Computed values

At the r²SCAN level, a Ga atom (bonded to 5 O; 2.96 Å from the defect) at interstitial H (charge +1; as a hydroxyl; nearest metals Zn at 2.3 Å, Ga at 2.4 Å, Zn at 2.8 Å, Ga at 3.0 Å and Ga at 3.1 Å) in amorphous Ga-Zn oxide (Ga:Zn = 2:1) (remark: not checked against measurements; a learned potential made the glass; without the cell's charged background, about 0.2 eV higher per unit of positive charge; with the core hole its sign may differ) shows a Ga 1s BE shift (initial state only) vs. mean Ga BE of the defect-free film of 0.04 eV and a defect-induced initial-state shift in the Ga 1s binding energy of the same atom of 0.08 eV.
According to r²SCAN, a Ga atom (bonded to 4 O; 3.55 Å from the defect) at an O vacancy holding two H (charge +2; as one H on metal and a hydroxyl; the missing O was bonded to 3 Ga; nearest metals Ga at 1.6 Å, Ga at 2.6 Å, Ga at 3.0 Å, Ga at 3.3 Å and Ga at 3.3 Å) in amorphous Ga-Zn oxide (Ga:Zn = 5:1) (remark: not checked against measurements; a learned potential made the glass; without the cell's charged background, about 0.2 eV higher per unit of positive charge; with the core hole its sign may differ) has a Ga 1s BE shift (initial state only) vs. mean Ga BE of the defect-free film of 0.27 eV and a defect-induced initial-state shift in the Ga 1s binding energy of the same atom of 0.17 eV.
At the r²SCAN level, a Ga atom (bonded to 4 O; 3.41 Å from the defect) at an O vacancy holding one H (charge +1; as H on metal; the missing O was bonded to 3 Ga; nearest metals Ga at 1.7 Å, Ga at 2.1 Å, Ga at 2.2 Å, Ga at 3.4 Å and Ga at 3.6 Å) in amorphous indium gallium oxide with an atomic In:Ga ratio of 1:5 (remark: not checked against measurements; a learned potential made the glass; the structure isn't a minimum in HSE06; without the cell's charged background, about 0.2 eV higher per unit of positive charge; with the core hole its sign may differ) shows a Ga 1s BE shift (initial state only) vs. mean Ga BE of the defect-free film of -0.11 eV and a defect-induced initial-state shift in the Ga 1s binding energy of the same atom of 0.35 eV.
At the r²SCAN level, a Ga atom (with a share of the trapped electrons; neighbours O at 1.94, 2.04 and 2.04 Å; H at 1.73 Å; nearest metal In at 2.66 Å; 1.53 Å from the defect) at an O vacancy holding one H (charge -1; as H on metal; the missing O was bonded to 1 In, 1 Ga and 1 Zn; nearest metals Ga at 1.5 Å, In at 1.9 Å, Zn at 2.4 Å, Ga at 3.4 Å and Ga at 3.6 Å) in amorphous In-Ga-Zn-O (In:Ga:Zn = 2:1:1) (remark: not checked against measurements; a learned potential made the glass; it may ionize in a larger cell; metals trap two of the electrons, and in HSE06 such forms are almost never as stable as charge +1; without the cell's charged background, about 0.2 eV higher per unit of positive charge; with the core hole its sign may differ) shows a Ga 1s BE shift (initial state only) vs. mean Ga BE of the defect-free film of 0.18 eV and a defect-induced initial-state shift in the Ga 1s binding energy of the same atom of 0.22 eV.
According to r²SCAN, a Ga atom (bonded to 4 O; 2.99 Å from the defect) at an O vacancy holding two H (charge +2; as one H on metal and a hydroxyl; the missing O was bonded to 2 In and 1 Ga; nearest metals Ga at 1.9 Å, In at 2.7 Å, Ga at 3.0 Å, Ga at 3.2 Å and In at 3.4 Å) in amorphous indium gallium oxide with an atomic In:Ga ratio of 1:2 (remark: not checked against measurements; a learned potential made the glass; without the cell's charged background, about 0.2 eV higher per unit of positive charge; with the core hole its sign may differ) has a Ga 1s BE shift (initial state only) vs. mean Ga BE of the defect-free film of -0.04 eV and a defect-induced initial-state shift in the Ga 1s binding energy of the same atom of 0.10 eV.
According to r²SCAN, a Ga atom (bonded to 4 O; 2.92 Å from the defect) at interstitial H (charge +1; as a hydroxyl; nearest metals Ga at 2.5 Å, In at 2.7 Å, Ga at 2.9 Å, In at 3.1 Å and Zn at 3.1 Å) in a-InGaZnO$_4$ (cooling rate 3 K/ps) (remark: not checked against measurements; a learned potential made the glass; without the cell's charged background, about 0.2 eV higher per unit of positive charge; with the core hole its sign may differ) has a Ga 1s BE shift (initial state only) vs. mean Ga BE of the defect-free film of -0.01 eV and a defect-induced initial-state shift in the Ga 1s binding energy of the same atom of 0.15 eV.
At the r²SCAN level, a Ga atom (neighbours O at 1.83, 1.89, 1.95 and 2.08 Å; H at 1.79 Å; nearest metal In at 3.06 Å; 1.79 Å from the defect) at an O vacancy holding one H (charge +1; as H on metal; the missing O was bonded to 1 In, 1 Ga and 1 Zn; nearest metals Ga at 1.8 Å, In at 2.1 Å, Zn at 2.3 Å, Ga at 3.1 Å and In at 3.7 Å) in amorphous In-Ga-Zn oxide (In:Ga:Zn = 3:2:1) (remark: not checked against measurements; a learned potential made the glass; without the cell's charged background, about 0.2 eV higher per unit of positive charge; with the core hole its sign may differ) shows a Ga 1s BE shift (initial state only) vs. mean Ga BE of the defect-free film of 0.60 eV and a defect-induced initial-state shift in the Ga 1s binding energy of the same atom of 0.77 eV.
At the r²SCAN level, a Ga atom (bonded to 5 O; 3.37 Å from the defect) at an O vacancy (charge 0; the missing O was bonded to 1 Ga and 3 Zn; nearest metals Zn at 1.6 Å, Ga at 1.6 Å, Zn at 1.8 Å, Ga at 3.0 Å and Zn at 3.0 Å) in amorphous gallium zinc oxide with an atomic Ga:Zn ratio of 1:1 (remark: not checked against measurements; a learned potential made the glass; with the core hole its sign may differ) shows a Ga 1s BE shift (initial state only) vs. mean Ga BE of the defect-free film of -0.22 eV and a defect-induced initial-state shift in the Ga 1s binding energy of the same atom of -0.08 eV.
At the r²SCAN level, a Ga atom (bonded to 5 O; to 6 O without the defect; 2.48 Å from the defect) at an O vacancy (charge 0; the missing O was bonded to 3 Ga; nearest metals Ga at 1.5 Å, Ga at 1.7 Å, Ga at 2.5 Å, Ga at 3.3 Å and Ga at 3.5 Å) in amorphous In-Ga-Zn-O (In:Ga:Zn = 1:4:1) (remark: not checked against measurements; a learned potential made the glass; with the core hole its sign may differ) shows a Ga 1s BE shift (initial state only) vs. mean Ga BE of the defect-free film of 0.05 eV and a defect-induced initial-state shift in the Ga 1s binding energy of the same atom of 0.06 eV.
According to r²SCAN, a Ga atom (with a share of the trapped electrons; neighbours O at 1.85, 1.87 and 1.89 Å; nearest metal In at 2.79 Å; 1.69 Å from the defect) at an O vacancy (charge 0; the missing O was bonded to 2 In and 1 Ga; nearest metals In at 1.6 Å, Ga at 1.7 Å, In at 2.6 Å, In at 3.3 Å and In at 3.6 Å) in amorphous indium gallium oxide with an atomic In:Ga ratio of 2:1 (remark: not checked against measurements; a learned potential made the glass; with the core hole its sign may differ) has a Ga 1s BE shift (initial state only) vs. mean Ga BE of the defect-free film of -0.04 eV and a defect-induced initial-state shift in the Ga 1s binding energy of the same atom of 0.31 eV.
According to r²SCAN, a Ga atom (bonded to 4 O; to 5 O without the defect; 2.51 Å from the defect) at an O vacancy holding one H (charge +1; as H on metal; the missing O was bonded to 2 In, 1 Ga and 1 Zn; nearest metals Zn at 2.0 Å, In at 2.2 Å, In at 2.3 Å, Ga at 2.5 Å and In at 3.3 Å) in amorphous In-Ga-Zn-O (In:Ga:Zn = 1:2:1) (remark: not checked against measurements; a learned potential made the glass; without the cell's charged background, about 0.2 eV higher per unit of positive charge; with the core hole its sign may differ) has a Ga 1s BE shift (initial state only) vs. mean Ga BE of the defect-free film of -0.07 eV and a defect-induced initial-state shift in the Ga 1s binding energy of the same atom of 0.12 eV.
According to r²SCAN, a Ga atom (bonded to 4 O; 3.53 Å from the defect) at an O vacancy (charge +2; the missing O was bonded to 1 Ga and 3 Zn; nearest metals Zn at 2.3 Å, Zn at 2.4 Å, Zn at 2.6 Å, Ga at 3.0 Å and Zn at 3.4 Å) in amorphous In-Ga-Zn-O (In:Ga:Zn = 2:1:3) (remark: not checked against measurements; a learned potential made the glass; without the cell's charged background, about 0.2 eV higher per unit of positive charge; with the core hole its sign may differ) has a Ga 1s BE shift (initial state only) vs. mean Ga BE of the defect-free film of -0.23 eV and a defect-induced initial-state shift in the Ga 1s binding energy of the same atom of -0.03 eV.
At the r²SCAN level, a Ga atom (bonded to 3 O and 1 H; to 4 O without the defect; 1.70 Å from the defect) at an O vacancy holding one H (charge +1; as H on metal; the missing O was bonded to 3 Ga; nearest metals Ga at 1.7 Å, Ga at 1.9 Å, Ga at 2.8 Å, Ga at 2.9 Å and Ga at 3.2 Å) in Ga$_2$O$_3$ (amorphous) (remark: not checked against measurements; a learned potential made the glass; without the cell's charged background, about 0.2 eV higher per unit of positive charge; with the core hole its sign may differ) shows a Ga 1s BE shift (initial state only) vs. mean Ga BE of the defect-free film of 0.29 eV and a defect-induced initial-state shift in the Ga 1s binding energy of the same atom of 0.53 eV.
According to r²SCAN, a Ga atom (bonded to 4 O; to 5 O without the defect; 3.27 Å from the defect) at two interstitial H from a split H2 (charge 0; as one H on metal and a hydroxyl; the metals nearest to either H are Zn at 1.7 Å, Zn at 1.8 Å, Ga at 2.3 Å, Zn at 2.5 Å and In at 2.7 Å) in amorphous In-Ga-Zn oxide (In:Ga:Zn = 1:3:6) (remark: not checked against measurements; a learned potential made the glass; with the core hole its sign may differ) has a Ga 1s BE shift (initial state only) vs. mean Ga BE of the defect-free film of -0.25 eV and a defect-induced initial-state shift in the Ga 1s binding energy of the same atom of 0.20 eV.
At the r²SCAN level, a Ga atom (bonded to 5 O; to 4 O without the defect; 2.67 Å from the defect) at interstitial H (charge +1; as a hydroxyl; nearest metals Ga at 2.5 Å, In at 2.6 Å, Ga at 2.6 Å, Ga at 2.7 Å and In at 2.8 Å) in amorphous indium gallium oxide with an atomic In:Ga ratio of 1:1 (remark: not checked against measurements; a learned potential made the glass; includes a lasting rearrangement of the glass; without the cell's charged background, about 0.2 eV higher per unit of positive charge; with the core hole its sign may differ) shows a Ga 1s BE shift (initial state only) vs. mean Ga BE of the defect-free film of 0.23 eV and a defect-induced initial-state shift in the Ga 1s binding energy of the same atom of 0.36 eV.
According to r²SCAN, a Ga atom (neighbours O at 1.82, 1.91 and 1.95 Å; H at 1.57 Å; nearest metal Zn at 2.97 Å; 1.57 Å from the defect) at an O vacancy with one H 2.7 Å away (charge -1; as H on metal; the missing O was bonded to 1 In, 1 Ga and 1 Zn; the metals nearest to the vacant site are Zn at 1.8 Å, In at 1.8 Å, In at 2.8 Å, In at 2.9 Å and Ga at 3.1 Å) in amorphous In-Ga-Zn-O (In:Ga:Zn = 4:2:3) (remark: not checked against measurements; a learned potential made the glass; metals trap two of the electrons, and in HSE06 such forms are almost never as stable as charge +1; without the cell's charged background, about 0.2 eV higher per unit of positive charge; with the core hole its sign may differ) has a Ga 1s BE shift (initial state only) vs. mean Ga BE of the defect-free film of 0.27 eV and a defect-induced initial-state shift in the Ga 1s binding energy of the same atom of 0.23 eV.
According to r²SCAN, a Ga atom (bonded to 5 O; 2.48 Å from the defect) at interstitial H (charge -1; as a hydroxyl; nearest metals Ga at 2.5 Å, In at 2.7 Å, In at 2.9 Å, In at 2.9 Å and In at 2.9 Å) in amorphous In-Ga-Zn-O (In:Ga:Zn = 10:1:1) (remark: not checked against measurements; a learned potential made the glass; metals trap two of the electrons, and in HSE06 such forms are almost never as stable as charge +1; without the cell's charged background, about 0.2 eV higher per unit of positive charge; with the core hole its sign may differ) has a Ga 1s BE shift (initial state only) vs. mean Ga BE of the defect-free film of -0.39 eV and a defect-induced initial-state shift in the Ga 1s binding energy of the same atom of -0.01 eV.
At the r²SCAN level, a Ga atom (bonded to 4 O; 3.56 Å from the defect) at interstitial H (charge +1; as a hydroxyl; nearest metals Zn at 2.4 Å, In at 2.7 Å, In at 2.7 Å, In at 2.8 Å and Zn at 2.9 Å) in amorphous In-Ga-Zn oxide (In:Ga:Zn = 2:1:2) (remark: not checked against measurements; a learned potential made the glass; without the cell's charged background, about 0.2 eV higher per unit of positive charge; with the core hole its sign may differ) shows a Ga 1s BE shift (initial state only) vs. mean Ga BE of the defect-free film of -0.58 eV and a defect-induced initial-state shift in the Ga 1s binding energy of the same atom of -0.04 eV.
According to r²SCAN, a Ga atom (bonded to 4 O; 3.47 Å from the defect) at interstitial H (charge -1; as a hydroxyl; nearest metals Ga at 2.3 Å, Zn at 2.4 Å, Zn at 2.6 Å, Zn at 2.7 Å and Zn at 3.0 Å) in amorphous gallium zinc oxide with an atomic Ga:Zn ratio of 1:2 (remark: not checked against measurements; a learned potential made the glass; metals trap two of the electrons, and in HSE06 such forms are almost never as stable as charge +1; includes a lasting rearrangement of the glass; without the cell's charged background, about 0.2 eV higher per unit of positive charge; with the core hole its sign may differ) has a Ga 1s BE shift (initial state only) vs. mean Ga BE of the defect-free film of 0.23 eV and a defect-induced initial-state shift in the Ga 1s binding energy of the same atom of 0.00 eV.
According to r²SCAN, a Ga atom (bonded to 6 O; 3.08 Å from the defect) at interstitial H (charge -1; as a hydroxyl; nearest metals Ga at 2.5 Å, In at 2.7 Å, Ga at 2.7 Å, In at 2.9 Å and Ga at 3.1 Å) in amorphous In-Ga-Zn oxide (In:Ga:Zn = 3:1:1) (remark: not checked against measurements; a learned potential made the glass; it may ionize in a larger cell; metals trap two of the electrons, and in HSE06 such forms are almost never as stable as charge +1; includes a lasting rearrangement of the glass; without the cell's charged background, about 0.2 eV higher per unit of positive charge; with the core hole its sign may differ) has a Ga 1s BE shift (initial state only) vs. mean Ga BE of the defect-free film of -0.12 eV and a defect-induced initial-state shift in the Ga 1s binding energy of the same atom of 0.06 eV.
At the r²SCAN level, a Ga atom (bonded to 4 O; to 5 O without the defect; 2.63 Å from the defect) at an O vacancy with one H 2.9 Å away (charge -1; as H on metal; the missing O was bonded to 2 In and 2 Ga; the metals nearest to the vacant site are Zn at 0.9 Å, In at 2.2 Å, In at 2.4 Å, Ga at 2.6 Å and Zn at 3.4 Å) in amorphous In-Ga-Zn-O (In:Ga:Zn = 2:3:1) (remark: not checked against measurements; a learned potential made the glass; metals trap two of the electrons, and in HSE06 such forms are almost never as stable as charge +1; without the cell's charged background, about 0.2 eV higher per unit of positive charge; with the core hole its sign may differ) shows a Ga 1s BE shift (initial state only) vs. mean Ga BE of the defect-free film of 0.09 eV and a defect-induced initial-state shift in the Ga 1s binding energy of the same atom of -0.03 eV.
According to r²SCAN, a Ga atom (bonded to 5 O; 3.22 Å from the defect) at an O vacancy (charge 0; the missing O was bonded to 1 Ga and 3 Zn; nearest metals Zn at 1.2 Å, Ga at 1.4 Å, Zn at 3.0 Å, Zn at 3.2 Å and Ga at 3.2 Å) in amorphous In-Ga-Zn oxide (In:Ga:Zn = 1:3:2) (remark: not checked against measurements; a learned potential made the glass; includes a lasting rearrangement of the glass; with the core hole its sign may differ) has a Ga 1s BE shift (initial state only) vs. mean Ga BE of the defect-free film of -0.16 eV and a defect-induced initial-state shift in the Ga 1s binding energy of the same atom of -0.03 eV.
At the r²SCAN level, a Ga atom (bonded to 4 O; 3.57 Å from the defect) at an O vacancy with one H 3.1 Å away (charge -1; as H on metal; the missing O was bonded to 2 Ga and 1 Zn; the metals nearest to the vacant site are In at 1.8 Å, Zn at 2.1 Å, Ga at 2.7 Å, In at 3.0 Å and Ga at 3.1 Å) in amorphous In-Ga-Zn oxide (In:Ga:Zn = 1:1:2) (remark: not checked against measurements; a learned potential made the glass; it may ionize in a larger cell; metals trap two of the electrons, and in HSE06 such forms are almost never as stable as charge +1; without the cell's charged background, about 0.2 eV higher per unit of positive charge; with the core hole its sign may differ) shows a Ga 1s BE shift (initial state only) vs. mean Ga BE of the defect-free film of 0.11 eV and a defect-induced initial-state shift in the Ga 1s binding energy of the same atom of 0.08 eV.
At the r²SCAN level, a Ga atom (bonded to 4 O; 2.86 Å from the defect) at an O vacancy holding one H (charge -1; as H on metal; the missing O was bonded to 2 Ga and 1 Zn; nearest metals Ga at 1.6 Å, Zn at 2.0 Å, Ga at 2.9 Å, Zn at 3.0 Å and Zn at 3.3 Å) in amorphous gallium zinc oxide with an atomic Ga:Zn ratio of 1:5 (remark: not checked against measurements; a learned potential made the glass; metals trap two of the electrons, and in HSE06 such forms are almost never as stable as charge +1; without the cell's charged background, about 0.2 eV higher per unit of positive charge; with the core hole its sign may differ) shows a Ga 1s BE shift (initial state only) vs. mean Ga BE of the defect-free film of -0.09 eV and a defect-induced initial-state shift in the Ga 1s binding energy of the same atom of -0.11 eV.